Computed values

[binary-encounter-Bethe (BEB) theory on Hartree-Fock orbitals with an ωB97M-V threshold] gaseous As(NMe2)2, name: bis(dimethylamido)arsenic (remark: not checked against measurements): total ionisation cross section σ_ion for 8 eV electrons = 0.333 Å², total ionisation cross section σ_ion for 10 eV electrons = 0.874 Å², total ionisation cross section σ_ion for 12 eV electrons = 1.69 Å², total ionisation cross section σ_ion for 15 eV electrons = 3.36 Å², total ionisation cross section σ_ion for 20 eV electrons = 7.32 Å², total ionisation cross section σ_ion for 30 eV electrons = 13.4 Å²
[binary-encounter-Bethe (BEB) theory on Hartree-Fock orbitals with an ωB97M-V threshold] gaseous Li(allyl), name: (allyl)lithium (remark: not checked against measurements): total ionisation cross section σ_ion for 8 eV electrons = 0.411 Å², total ionisation cross section σ_ion for 10 eV electrons = 1.14 Å², total ionisation cross section σ_ion for 12 eV electrons = 1.80 Å², total ionisation cross section σ_ion for 15 eV electrons = 3.02 Å², total ionisation cross section σ_ion for 20 eV electrons = 5.13 Å², total ionisation cross section σ_ion for 30 eV electrons = 7.94 Å²
[binary-encounter-Bethe (BEB) theory on Hartree-Fock orbitals with an ωB97M-V threshold] gaseous W(CO)2, name: dicarbonyltungsten (remark: not checked against measurements; Hartree-Fock's electronic state may differ from DFT's): total ionisation cross section σ_ion for 8 eV electrons = 0.0715 Å², total ionisation cross section σ_ion for 10 eV electrons = 0.787 Å², total ionisation cross section σ_ion for 12 eV electrons = 1.80 Å², total ionisation cross section σ_ion for 15 eV electrons = 3.06 Å², total ionisation cross section σ_ion for 20 eV electrons = 5.17 Å², total ionisation cross section σ_ion for 30 eV electrons = 8.41 Å²
[binary-encounter-Bethe (BEB) theory on Hartree-Fock orbitals with an ωB97M-V threshold] gaseous Cu(nacnac)(CO), name: carbonyl(N,N'-dimethyl-2,4-pentanediiminato)copper (remark: not checked against measurements; Hartree-Fock's electronic state may differ from DFT's): total ionisation cross section σ_ion for 8 eV electrons = 0.385 Å², total ionisation cross section σ_ion for 10 eV electrons = 1.02 Å², total ionisation cross section σ_ion for 12 eV electrons = 1.82 Å², total ionisation cross section σ_ion for 15 eV electrons = 3.49 Å², total ionisation cross section σ_ion for 20 eV electrons = 8.05 Å², total ionisation cross section σ_ion for 30 eV electrons = 15.8 Å²
[binary-encounter-Bethe (BEB) theory on Hartree-Fock orbitals with an ωB97M-V threshold] gaseous Sn(O2CH), name: (formato)tin (remark: not checked against measurements): total ionisation cross section σ_ion for 8 eV electrons = 0.307 Å², total ionisation cross section σ_ion for 10 eV electrons = 0.866 Å², total ionisation cross section σ_ion for 12 eV electrons = 1.41 Å², total ionisation cross section σ_ion for 15 eV electrons = 2.36 Å², total ionisation cross section σ_ion for 20 eV electrons = 3.93 Å², total ionisation cross section σ_ion for 30 eV electrons = 6.27 Å²
[binary-encounter-Bethe (BEB) theory on Hartree-Fock orbitals with an ωB97M-V threshold] gaseous Zr(OtBu)3, name: tris(tert-butoxo)zirconium (remark: not checked against measurements; Hartree-Fock's electronic state may differ from DFT's): total ionisation cross section σ_ion for 8 eV electrons = 0.594 Å², total ionisation cross section σ_ion for 10 eV electrons = 1.05 Å², total ionisation cross section σ_ion for 12 eV electrons = 1.64 Å², total ionisation cross section σ_ion for 15 eV electrons = 4.31 Å², total ionisation cross section σ_ion for 20 eV electrons = 12.7 Å², total ionisation cross section σ_ion for 30 eV electrons = 25.5 Å²
[binary-encounter-Bethe (BEB) theory on Hartree-Fock orbitals with an ωB97M-V threshold] gaseous Sr(allyl)2, name: bis(allyl)strontium (remark: not checked against measurements): total ionisation cross section σ_ion for 8 eV electrons = 0.609 Å², total ionisation cross section σ_ion for 10 eV electrons = 1.97 Å², total ionisation cross section σ_ion for 12 eV electrons = 3.19 Å², total ionisation cross section σ_ion for 15 eV electrons = 5.46 Å², total ionisation cross section σ_ion for 20 eV electrons = 9.53 Å², total ionisation cross section σ_ion for 30 eV electrons = 15.1 Å²
[binary-encounter-Bethe (BEB) theory on Hartree-Fock orbitals with an ωB97M-V threshold] gaseous HfHCl2, name: dichlorohydridohafnium (remark: not checked against measurements; Hartree-Fock's electronic state may differ from DFT's): total ionisation cross section σ_ion for 8 eV electrons = 0.00299 Å², total ionisation cross section σ_ion for 10 eV electrons = 0.259 Å², total ionisation cross section σ_ion for 12 eV electrons = 0.506 Å², total ionisation cross section σ_ion for 15 eV electrons = 1.84 Å², total ionisation cross section σ_ion for 20 eV electrons = 4.74 Å², total ionisation cross section σ_ion for 30 eV electrons = 8.12 Å²
[binary-encounter-Bethe (BEB) theory on Hartree-Fock orbitals with an ωB97M-V threshold] gaseous SiMe2(vinyl), name: dimethyl(vinyl)silicon (remark: not checked against measurements): total ionisation cross section σ_ion for 8 eV electrons = 0.242 Å², total ionisation cross section σ_ion for 10 eV electrons = 0.669 Å², total ionisation cross section σ_ion for 12 eV electrons = 1.21 Å², total ionisation cross section σ_ion for 15 eV electrons = 2.58 Å², total ionisation cross section σ_ion for 20 eV electrons = 5.79 Å², total ionisation cross section σ_ion for 30 eV electrons = 10.3 Å²
[binary-encounter-Bethe (BEB) theory on Hartree-Fock orbitals with an ωB97M-V threshold] gaseous HfCl2(OMe), name: dichloro(methoxo)hafnium (remark: not checked against measurements; Hartree-Fock's electronic state may differ from DFT's): total ionisation cross section σ_ion for 8 eV electrons = 0.0972 Å², total ionisation cross section σ_ion for 10 eV electrons = 0.417 Å², total ionisation cross section σ_ion for 12 eV electrons = 0.691 Å², total ionisation cross section σ_ion for 15 eV electrons = 2.20 Å², total ionisation cross section σ_ion for 20 eV electrons = 5.49 Å², total ionisation cross section σ_ion for 30 eV electrons = 9.94 Å²
[binary-encounter-Bethe (BEB) theory on Hartree-Fock orbitals with an ωB97M-V threshold] gaseous TiI, name: titanium monoiodide (remark: not checked against measurements; Hartree-Fock's electronic state may differ from DFT's): total ionisation cross section σ_ion for 8 eV electrons = 0.330 Å², total ionisation cross section σ_ion for 10 eV electrons = 1.08 Å², total ionisation cross section σ_ion for 12 eV electrons = 2.58 Å², total ionisation cross section σ_ion for 15 eV electrons = 4.71 Å², total ionisation cross section σ_ion for 20 eV electrons = 7.09 Å², total ionisation cross section σ_ion for 30 eV electrons = 9.37 Å²
[binary-encounter-Bethe (BEB) theory on Hartree-Fock orbitals with an ωB97M-V threshold] gaseous InEtCl, name: chloro(ethyl)indium (remark: not checked against measurements): total ionisation cross section σ_ion for 8 eV electrons = 0.0357 Å², total ionisation cross section σ_ion for 10 eV electrons = 0.361 Å², total ionisation cross section σ_ion for 12 eV electrons = 0.927 Å², total ionisation cross section σ_ion for 15 eV electrons = 2.50 Å², total ionisation cross section σ_ion for 20 eV electrons = 5.45 Å², total ionisation cross section σ_ion for 30 eV electrons = 9.27 Å²
[binary-encounter-Bethe (BEB) theory on Hartree-Fock orbitals with an ωB97M-V threshold] gaseous LaCl, name: lanthanum monochloride (remark: not checked against measurements; its ionization threshold is unsure; Hartree-Fock's electronic state may differ from DFT's; a ground state's spin is unsure; spin-contaminated): total ionisation cross section σ_ion for 8 eV electrons = 2.25 Å², total ionisation cross section σ_ion for 10 eV electrons = 3.70 Å², total ionisation cross section σ_ion for 12 eV electrons = 4.77 Å², total ionisation cross section σ_ion for 15 eV electrons = 6.67 Å², total ionisation cross section σ_ion for 20 eV electrons = 8.75 Å², total ionisation cross section σ_ion for 30 eV electrons = 10.5 Å²
[binary-encounter-Bethe (BEB) theory on Hartree-Fock orbitals with an ωB97M-V threshold] gaseous GaMe2(OH2), name: aquadimethylgallium (remark: not checked against measurements): total ionisation cross section σ_ion for 8 eV electrons = 0.411 Å², total ionisation cross section σ_ion for 10 eV electrons = 0.881 Å², total ionisation cross section σ_ion for 12 eV electrons = 1.48 Å², total ionisation cross section σ_ion for 15 eV electrons = 2.55 Å², total ionisation cross section σ_ion for 20 eV electrons = 5.10 Å², total ionisation cross section σ_ion for 30 eV electrons = 8.61 Å²
[binary-encounter-Bethe (BEB) theory on Hartree-Fock orbitals with an ωB97M-V threshold] gaseous NbO(OMe), name: methoxooxoniobium (remark: not checked against measurements; Hartree-Fock's electronic state may differ from DFT's): total ionisation cross section σ_ion for 8 eV electrons = 0.145 Å², total ionisation cross section σ_ion for 10 eV electrons = 0.526 Å², total ionisation cross section σ_ion for 12 eV electrons = 0.941 Å², total ionisation cross section σ_ion for 15 eV electrons = 1.98 Å², total ionisation cross section σ_ion for 20 eV electrons = 4.03 Å², total ionisation cross section σ_ion for 30 eV electrons = 7.01 Å²
[binary-encounter-Bethe (BEB) theory on Hartree-Fock orbitals with an ωB97M-V threshold] gaseous Mo(CO)2, name: dicarbonylmolybdenum (remark: not checked against measurements; Hartree-Fock's electronic state may differ from DFT's; a ground state's spin is unsure): total ionisation cross section σ_ion for 8 eV electrons = 0.125 Å², total ionisation cross section σ_ion for 10 eV electrons = 0.798 Å², total ionisation cross section σ_ion for 12 eV electrons = 1.72 Å², total ionisation cross section σ_ion for 15 eV electrons = 2.89 Å², total ionisation cross section σ_ion for 20 eV electrons = 4.99 Å², total ionisation cross section σ_ion for 30 eV electrons = 8.22 Å²
[binary-encounter-Bethe (BEB) theory on Hartree-Fock orbitals with an ωB97M-V threshold] gaseous AlMe(NCO), name: (isocyanato)(methyl)aluminium (remark: not checked against measurements): total ionisation cross section σ_ion for 8 eV electrons = 0.0707 Å², total ionisation cross section σ_ion for 10 eV electrons = 0.438 Å², total ionisation cross section σ_ion for 12 eV electrons = 0.758 Å², total ionisation cross section σ_ion for 15 eV electrons = 1.72 Å², total ionisation cross section σ_ion for 20 eV electrons = 3.76 Å², total ionisation cross section σ_ion for 30 eV electrons = 6.87 Å²
[binary-encounter-Bethe (BEB) theory on Hartree-Fock orbitals with an ωB97M-V threshold] gaseous WMe3, name: trimethyltungsten (remark: not checked against measurements; Hartree-Fock's electronic state may differ from DFT's): total ionisation cross section σ_ion for 8 eV electrons = 0.119 Å², total ionisation cross section σ_ion for 10 eV electrons = 0.498 Å², total ionisation cross section σ_ion for 12 eV electrons = 1.22 Å², total ionisation cross section σ_ion for 15 eV electrons = 2.87 Å², total ionisation cross section σ_ion for 20 eV electrons = 6.54 Å², total ionisation cross section σ_ion for 30 eV electrons = 11.2 Å²
[binary-encounter-Bethe (BEB) theory on Hartree-Fock orbitals with an ωB97M-V threshold] gaseous WCl(OH), name: chloro(hydroxo)tungsten (remark: not checked against measurements; Hartree-Fock's electronic state may differ from DFT's; a ground state's spin is unsure): total ionisation cross section σ_ion for 8 eV electrons = 0.0313 Å², total ionisation cross section σ_ion for 10 eV electrons = 0.387 Å², total ionisation cross section σ_ion for 12 eV electrons = 0.933 Å², total ionisation cross section σ_ion for 15 eV electrons = 2.11 Å², total ionisation cross section σ_ion for 20 eV electrons = 4.42 Å², total ionisation cross section σ_ion for 30 eV electrons = 7.31 Å²
[binary-encounter-Bethe (BEB) theory on Hartree-Fock orbitals with an ωB97M-V threshold] gaseous Pd(allyl), name: (allyl)palladium (remark: not checked against measurements; Hartree-Fock's electronic state may differ from DFT's): total ionisation cross section σ_ion for 8 eV electrons = 0.235 Å², total ionisation cross section σ_ion for 10 eV electrons = 0.695 Å², total ionisation cross section σ_ion for 12 eV electrons = 1.51 Å², total ionisation cross section σ_ion for 15 eV electrons = 3.13 Å², total ionisation cross section σ_ion for 20 eV electrons = 5.97 Å², total ionisation cross section σ_ion for 30 eV electrons = 9.96 Å²
[binary-encounter-Bethe (BEB) theory on Hartree-Fock orbitals with an ωB97M-V threshold] gaseous InH(OtBu), name: (tert-butoxo)hydridoindium (remark: not checked against measurements): total ionisation cross section σ_ion for 8 eV electrons = 0.0490 Å², total ionisation cross section σ_ion for 10 eV electrons = 0.356 Å², total ionisation cross section σ_ion for 12 eV electrons = 0.789 Å², total ionisation cross section σ_ion for 15 eV electrons = 2.15 Å², total ionisation cross section σ_ion for 20 eV electrons = 5.60 Å², total ionisation cross section σ_ion for 30 eV electrons = 10.7 Å²
[binary-encounter-Bethe (BEB) theory on Hartree-Fock orbitals with an ωB97M-V threshold] gaseous TiCp2Cl, name: chlorobis(cyclopentadienyl)titanium (remark: not checked against measurements; Hartree-Fock's electronic state may differ from DFT's): total ionisation cross section σ_ion for 8 eV electrons = 0.325 Å², total ionisation cross section σ_ion for 10 eV electrons = 1.06 Å², total ionisation cross section σ_ion for 12 eV electrons = 2.62 Å², total ionisation cross section σ_ion for 15 eV electrons = 5.49 Å², total ionisation cross section σ_ion for 20 eV electrons = 11.2 Å², total ionisation cross section σ_ion for 30 eV electrons = 19.7 Å²
[binary-encounter-Bethe (BEB) theory on Hartree-Fock orbitals with an ωB97M-V threshold] gaseous Ti(OiPr)2, name: diisopropoxotitanium (remark: not checked against measurements; Hartree-Fock's electronic state may differ from DFT's): total ionisation cross section σ_ion for 8 eV electrons = 0.251 Å², total ionisation cross section σ_ion for 10 eV electrons = 0.540 Å², total ionisation cross section σ_ion for 12 eV electrons = 0.971 Å², total ionisation cross section σ_ion for 15 eV electrons = 2.67 Å², total ionisation cross section σ_ion for 20 eV electrons = 7.31 Å², total ionisation cross section σ_ion for 30 eV electrons = 14.4 Å²
[binary-encounter-Bethe (BEB) theory on Hartree-Fock orbitals with an ωB97M-V threshold] gaseous BaMe, name: methylbarium (remark: not checked against measurements; too low, as an outer core shell is left out): total ionisation cross section σ_ion for 8 eV electrons = 3.90 Å², total ionisation cross section σ_ion for 10 eV electrons = 5.60 Å², total ionisation cross section σ_ion for 12 eV electrons = 6.75 Å², total ionisation cross section σ_ion for 15 eV electrons = 8.23 Å², total ionisation cross section σ_ion for 20 eV electrons = 9.77 Å², total ionisation cross section σ_ion for 30 eV electrons = 10.9 Å²